Simulation summary

hexagonal YAgGe (P-62m, hexagonal) by r2SCAN meta-GGA => yttrium 4d occupation number per atom 2.1, barycentre of the filled part of the Y 4d band referenced to the Fermi energy -2.61 eV, silver 4d occupation number per atom 9.7, barycentre of the filled part of the Ag 4d band referenced to the Fermi energy -5.33 eV, germanium 4s occupation number per atom 1.4, barycentre of the filled part of the Ge 4s band referenced to the Fermi energy -8.90 eV